MgO (magnesium oxide), vacant O lattice site, BTE-RTA at 300 K, neutral defect density of 1e20 cm^-3 by PBEsol (partly with r²SCAN force constants) + T-matrix and Boltzmann transport (remark: the same calculation in r2SCAN missed its lab check; the change in the bonds probably reaches beyond the atoms calculated; a lower structure may have been missed; this charge state may not be the stable one) → frequency at which the cumulative κL reaches 50% of its total 6.2 THz, phonon mean free path at 50% cumulative thermal conductivity 36 nm
GaAs (gallium arsenide), Ni at an interstitial site (Niᵢ), BTE-RTA at 300 K, neutral defect density of 1e20 cm^-3 by PBEsol (partly with r²SCAN force constants) + T-matrix and Boltzmann transport (remark: the same calculation in r2SCAN missed its lab check; rough, as an atom is too loosely held to be harmonic) → frequency at which the cumulative κL reaches 50% of its total 1.2 THz, phonon mean free path at 50% cumulative thermal conductivity 270 nm
zinc-blende GaP in F-43m, Zr on Ga's site, charge +1, no free-carrier scattering, 1e20 defects/cm³, 300 K, relaxation-time approximation by PBEsol (partly with r²SCAN force constants) + T-matrix and Boltzmann transport (remark: the same calculation in r2SCAN missed its lab check on dopants that give free carriers; the defect's scattering is probably a little low; from a small supercell, whose images affect the defect strongly) → frequency at which the cumulative κL reaches 50% of its total 1.3 THz, phonon mean free path at 50% cumulative thermal conductivity 430 nm
bixbyite In2O3 in Ia-3, F on O's site, charge +1, no free-carrier scattering, 1e20 defects/cm³, 300 K, relaxation-time approximation by PBEsol (partly with r²SCAN force constants) + T-matrix and Boltzmann transport (remark: the same calculation in r2SCAN missed its lab check on dopants that give free carriers; the defect's scattering is probably a little low; the change in the bonds probably reaches beyond the atoms calculated) → frequency at which the cumulative κL reaches 50% of its total 1.5 THz, phonon mean free path at 50% cumulative thermal conductivity 130 nm
C in Fd-3m, Ca on C's site, charge -1, 1 unpaired electron, no free-carrier scattering, 1e20 defects/cm³, 300 K, relaxation-time approximation by r²SCAN + T-matrix and Boltzmann transport (remark: this method missed its lab check on dopants that give free carriers; leaves out scattering by the defect's spin or reorientation) → frequency at which the cumulative κL reaches 50% of its total 10 THz, phonon mean free path at 50% cumulative thermal conductivity 140 nm
β-gallium oxide, vacant Ga lattice site, octahedrally coordinated Ga site, charge state -3, 1×10²⁰ defects per cm³, relaxation time approximation at 300 K, excluding scattering by free carriers by HSE06 (partly with r²SCAN force constants) + T-matrix and Boltzmann transport (remark: the same calculation in r2SCAN missed its lab check on dopants that give free carriers; the defect's scattering is probably a little low; a lower structure may have been missed; this charge state may not be the stable one) → frequency at which the cumulative κL reaches 50% of its total 1.9 THz, phonon mean free path at 50% cumulative thermal conductivity 70 nm
ZnO (zinc oxide), F at an interstitial site (Fᵢ), defects of charge -1 at 1×10²⁰ cm⁻³, 300 K, single-mode relaxation time approximation, no scattering by free electrons or holes by HSE06 (partly with r²SCAN force constants) + T-matrix and Boltzmann transport (remark: the same calculation in r2SCAN missed its lab check on dopants that give free carriers; the defect's scattering is probably a little low) → frequency at which the cumulative κL reaches 50% of its total 1.9 THz, phonon mean free path at 50% cumulative thermal conductivity 170 nm
zinc blende aluminum phosphide, Cu substituting for Al (CuAl), defects of charge -2 at 1×10²⁰ cm⁻³, 300 K, single-mode relaxation time approximation, no scattering by free electrons or holes by PBEsol (partly with r²SCAN force constants) + T-matrix and Boltzmann transport (remark: the same calculation in r2SCAN missed its lab check on dopants that give free carriers; the defect's scattering is probably a little low) → frequency at which the cumulative κL reaches 50% of its total 2.0 THz, phonon mean free path at 50% cumulative thermal conductivity 290 nm
InP (indium phosphide), Na substituting for In (NaIn), defects of charge -2 at 1×10²⁰ cm⁻³, 300 K, single-mode relaxation time approximation, no scattering by free electrons or holes by HSE06 (partly with r²SCAN force constants) + T-matrix and Boltzmann transport (remark: the same calculation in r2SCAN missed its lab check on dopants that give free carriers; the defect's scattering is probably a little low) → frequency at which the cumulative κL reaches 50% of its total 0.92 THz, phonon mean free path at 50% cumulative thermal conductivity 530 nm
monoclinic hafnium oxide in P2₁/c, Ti substituting for Hf (TiHf), BTE-RTA at 300 K, neutral defect density of 1e20 cm^-3 by HSE06 (partly with r²SCAN force constants) + T-matrix and Boltzmann transport (remark: the same calculation in r2SCAN missed its lab check; the host's anharmonic force constants fit less well than usual) → frequency at which the cumulative κL reaches 50% of its total 2.2 THz, phonon mean free path at 50% cumulative thermal conductivity 41 nm
zinc-blende BP in F-43m, 300 K, relaxation-time approximation by r²SCAN + Boltzmann transport (3- and 4-phonon and isotope scattering) → frequency at which the cumulative κL reaches 10% of its total 1.5 THz, frequency at which the cumulative κL reaches 50% of its total 5.5 THz, frequency at which the cumulative κL reaches 90% of its total 10 THz
wurtzite GaN in P63mc, interstitial Si, charge +4, no free-carrier scattering, 1e20 defects/cm³, 300 K, relaxation-time approximation by PBEsol (partly with r²SCAN force constants) + T-matrix and Boltzmann transport (remark: the same calculation in r2SCAN missed its lab check on dopants that give free carriers; the defect's scattering is probably a little low) → frequency at which the cumulative κL reaches 50% of its total 1.5 THz, phonon mean free path at 50% cumulative thermal conductivity 1500 nm